Computed values

Cl-terminated Si(001)-(2×1), neutral S atom on Si's site, periodic surface cell, 2.36 nm² by rev-vdW-DF2//r²SCAN+rVV10 (remark: r2SCAN+rVV10 missed its lab check; includes a rearrangement of the surface; other bonds change too) -> surface-layer segregation energy, referenced to the ninth layer, negative if favourable -1.21 eV
H-terminated Si(001)-(2×1) under +1.5% in-plane strain, neutral P atom on Si's site, periodic surface cell, 2.44 nm² by HSE06-D3(BJ)//r²SCAN+rVV10 (remark: r2SCAN+rVV10 missed its lab check; its electronic state is in doubt) -> surface-layer segregation energy, referenced to the ninth layer, negative if favourable 0.00 eV, ΔE(9→2), negative when favorable -0.11 eV, third-layer segregation energy between the dimer rows, referenced to the ninth layer, negative if favourable 0.27 eV, third-layer segregation energy under a dimer row, referenced to the ninth layer, negative if favourable -0.28 eV, layer-9-to-layer-4 segregation energy, inter-row position, negative values favour segregation 0.15 eV, layer-9-to-layer-4 segregation energy, beneath-dimer-row position, negative values favour segregation -0.19 eV
Cl-terminated Si(001)-(2×1), neutral Sb atom on Si's site, periodic surface cell, 2.36 nm² by r²SCAN+rVV10 (remark: this method missed its lab check) -> surface-layer segregation energy, referenced to the ninth layer, negative if favourable 0.28 eV, ΔE(9→2), negative when favorable -0.08 eV, third-layer segregation energy between the dimer rows, referenced to the ninth layer, negative if favourable -0.04 eV, third-layer segregation energy under a dimer row, referenced to the ninth layer, negative if favourable 0.07 eV, layer-9-to-layer-4 segregation energy, inter-row position, negative values favour segregation -0.09 eV, layer-9-to-layer-4 segregation energy, beneath-dimer-row position, negative values favour segregation 0.11 eV
H-terminated Si(001)-(2×1), neutral Bi atom on Si's site, slab area 2.36 nm² per cell by HSE06-D3(BJ)//r²SCAN+rVV10 (remark: r2SCAN+rVV10 missed its lab check; its electronic state is in doubt; the dopant has lost some of that site's bonds) -> segregation energy from the ninth atomic layer to the top atomic layer (negative if favourable) -0.19 eV
H-terminated Si(001)-(2×1) under +1.5% biaxial strain, neutral Sn atom on Si's site, slab area 2.44 nm² per cell by RPBE//r²SCAN+rVV10 (remark: r2SCAN+rVV10 missed its lab check) -> segregation energy from the ninth atomic layer to the top atomic layer (negative if favourable) -0.09 eV, segregation energy from the ninth atomic layer to the second atomic layer (negative if favourable) -0.17 eV, segregation energy from the ninth atomic layer to the third atomic layer (between the dimer rows) (negative if favourable) -0.28 eV, segregation energy from the ninth atomic layer to the third atomic layer (under a dimer row) (negative if favourable) 0.11 eV, segregation energy from the ninth atomic layer to the fourth atomic layer (between the dimer rows) (negative if favourable) -0.20 eV, segregation energy from the ninth atomic layer to the fourth atomic layer (under a dimer row) (negative if favourable) 0.17 eV
Cl-terminated Ge(001)-(2×1), neutral Sn atom on Ge's site, periodic surface cell, 1.28 nm² by rev-vdW-DF2//r²SCAN+rVV10 (remark: r2SCAN+rVV10 missed its lab check) -> surface-layer segregation energy, referenced to the ninth layer, negative if favourable -0.25 eV, ΔE(9→2), negative when favorable -0.03 eV, third-layer segregation energy between the dimer rows, referenced to the ninth layer, negative if favourable -0.14 eV, third-layer segregation energy under a dimer row, referenced to the ninth layer, negative if favourable 0.03 eV, layer-9-to-layer-4 segregation energy, inter-row position, negative values favour segregation -0.10 eV, layer-9-to-layer-4 segregation energy, beneath-dimer-row position, negative values favour segregation 0.07 eV
H-terminated Ge(001)-(2×1), neutral B atom on Ge's site, periodic surface cell, 1.28 nm² by r²SCAN+rVV10 (remark: this method missed its lab check) -> surface-layer segregation energy, referenced to the ninth layer, negative if favourable -0.14 eV, ΔE(9→2), negative when favorable 0.13 eV, third-layer segregation energy between the dimer rows, referenced to the ninth layer, negative if favourable 0.37 eV, third-layer segregation energy under a dimer row, referenced to the ninth layer, negative if favourable -0.04 eV, layer-9-to-layer-4 segregation energy, inter-row position, negative values favour segregation 0.24 eV, layer-9-to-layer-4 segregation energy, beneath-dimer-row position, negative values favour segregation -0.11 eV
Br-terminated Si(001)-(2×1), neutral C atom on Si's site, periodic surface cell, 2.36 nm² by rev-vdW-DF2//r²SCAN+rVV10 (remark: r2SCAN+rVV10 missed its lab check) -> surface-layer segregation energy, referenced to the ninth layer, negative if favourable 0.57 eV, ΔE(9→2), negative when favorable -0.44 eV, third-layer segregation energy between the dimer rows, referenced to the ninth layer, negative if favourable 0.39 eV, third-layer segregation energy under a dimer row, referenced to the ninth layer, negative if favourable -0.39 eV, layer-9-to-layer-4 segregation energy, inter-row position, negative values favour segregation 0.25 eV, layer-9-to-layer-4 segregation energy, beneath-dimer-row position, negative values favour segregation -0.38 eV
2×1 reconstruction of the clean Ge(001) surface, neutral Sb atom on Ge's site, periodic surface cell, 1.28 nm² by rev-vdW-DF2//r²SCAN+rVV10 (remark: r2SCAN+rVV10 missed its lab check) -> surface-layer segregation energy, referenced to the ninth layer, negative if favourable -1.01 eV, ΔE(9→2), negative when favorable -0.52 eV, third-layer segregation energy between the dimer rows, referenced to the ninth layer, negative if favourable -0.33 eV, third-layer segregation energy under a dimer row, referenced to the ninth layer, negative if favourable -0.33 eV, layer-9-to-layer-4 segregation energy, inter-row position, negative values favour segregation -0.29 eV, layer-9-to-layer-4 segregation energy, beneath-dimer-row position, negative values favour segregation -0.26 eV
H-covered 3C-SiC(001)-2×1, neutral P atom on Si's site, periodic surface cell, 1.52 nm² by HSE06-D3(BJ)//r²SCAN+rVV10 (remark: r2SCAN+rVV10 missed its lab check; a carrier lies partly on the slab's underside; its electronic state is in doubt) -> surface-layer segregation energy, referenced to the ninth layer, negative if favourable -0.48 eV, third-layer segregation energy between the dimer rows, referenced to the ninth layer, negative if favourable -0.02 eV, third-layer segregation energy under a dimer row, referenced to the ninth layer, negative if favourable -0.06 eV, segregation energy from the ninth atomic layer to the top atomic layer, with that site's H gone to the gas as ½ H2 (negative if favourable) -1.35 eV
clean germanium (001) 2×1 surface under an equibiaxial in-plane strain of −3.0%, neutral Si atom on Ge's site, periodic surface cell, 1.20 nm² by r²SCAN+rVV10 (remark: this method missed its lab check) -> surface-layer segregation energy, referenced to the ninth layer, negative if favourable 0.23 eV, ΔE(9→2), negative when favorable 0.03 eV, third-layer segregation energy between the dimer rows, referenced to the ninth layer, negative if favourable 0.02 eV, third-layer segregation energy under a dimer row, referenced to the ninth layer, negative if favourable -0.01 eV, layer-9-to-layer-4 segregation energy, inter-row position, negative values favour segregation 0.04 eV, layer-9-to-layer-4 segregation energy, beneath-dimer-row position, negative values favour segregation -0.02 eV
Cl-terminated Ge(001)-(2×1), neutral Ga atom on Ge's site, periodic surface cell, 1.28 nm² by rev-vdW-DF2//r²SCAN+rVV10 (remark: r2SCAN+rVV10 missed its lab check) -> surface-layer segregation energy, referenced to the ninth layer, negative if favourable -0.21 eV, ΔE(9→2), negative when favorable 0.09 eV, third-layer segregation energy between the dimer rows, referenced to the ninth layer, negative if favourable -0.11 eV, third-layer segregation energy under a dimer row, referenced to the ninth layer, negative if favourable 0.19 eV, layer-9-to-layer-4 segregation energy, inter-row position, negative values favour segregation -0.06 eV, layer-9-to-layer-4 segregation energy, beneath-dimer-row position, negative values favour segregation 0.11 eV
2×1 reconstruction of the clean Si(001) surface, neutral Al atom on Si's site, periodic surface cell, 2.36 nm² by r²SCAN+rVV10 (remark: this method missed its lab check; may include the trapping of the dopant's carrier) -> surface-layer segregation energy, referenced to the ninth layer, negative if favourable -1.32 eV, ΔE(9→2), negative when favorable -0.78 eV, third-layer segregation energy between the dimer rows, referenced to the ninth layer, negative if favourable -0.53 eV, layer-9-to-layer-4 segregation energy, inter-row position, negative values favour segregation -0.35 eV, ΔE_seg (L9 → L6), <0 favourable -0.10 eV
2×1 reconstruction of the clean Si(001) surface, neutral Pb atom on Si's site, periodic surface cell, 2.36 nm² by r²SCAN+rVV10 (remark: this method missed its lab check) -> surface-layer segregation energy, referenced to the ninth layer, negative if favourable -1.75 eV, ΔE(9→2), negative when favorable -0.49 eV, third-layer segregation energy between the dimer rows, referenced to the ninth layer, negative if favourable -0.43 eV, third-layer segregation energy under a dimer row, referenced to the ninth layer, negative if favourable -0.24 eV, layer-9-to-layer-4 segregation energy, inter-row position, negative values favour segregation -0.33 eV, layer-9-to-layer-4 segregation energy, beneath-dimer-row position, negative values favour segregation 0.08 eV
H-terminated Si(001)-(2×1) under −3.0% in-plane strain, neutral As atom on Si's site, periodic surface cell, 2.22 nm² by rev-vdW-DF2//r²SCAN+rVV10 (remark: r2SCAN+rVV10 missed its lab check) -> surface-layer segregation energy, referenced to the ninth layer, negative if favourable 0.43 eV, ΔE(9→2), negative when favorable 0.04 eV, third-layer segregation energy between the dimer rows, referenced to the ninth layer, negative if favourable 0.18 eV, third-layer segregation energy under a dimer row, referenced to the ninth layer, negative if favourable -0.01 eV, layer-9-to-layer-4 segregation energy, inter-row position, negative values favour segregation 0.08 eV, layer-9-to-layer-4 segregation energy, beneath-dimer-row position, negative values favour segregation 0.01 eV
Cl-terminated Ge(001)-(2×1), neutral In atom on Ge's site, periodic surface cell, 1.28 nm² by RPBE//r²SCAN+rVV10 (remark: r2SCAN+rVV10 missed its lab check) -> surface-layer segregation energy, referenced to the ninth layer, negative if favourable -0.59 eV, ΔE(9→2), negative when favorable -0.05 eV, third-layer segregation energy between the dimer rows, referenced to the ninth layer, negative if favourable -0.28 eV, third-layer segregation energy under a dimer row, referenced to the ninth layer, negative if favourable 0.17 eV, layer-9-to-layer-4 segregation energy, inter-row position, negative values favour segregation -0.17 eV, layer-9-to-layer-4 segregation energy, beneath-dimer-row position, negative values favour segregation 0.14 eV